Calculated properties

ωB97X-D3(BJ) predicts that gaseous Rh(C5Me5)(C2H4)⁺ (doublet, cation of: (ethylene)(pentamethylcyclopentadienyl)rhodium) has a Hirshfeld charge of the rhodium atom of 0.43 e, a Hirshfeld charge on the pentamethylcyclopentadienyl ligand of 0.49 e, a Hirshfeld charge on the C2H4 ligand of 0.08 e, a Hirshfeld spin population on the Rh atom of 0.54, a Hirshfeld spin population on the pentamethylcyclopentadienyl ligand of 0.32 and a Hirshfeld spin population on the ethylene ligand of 0.14.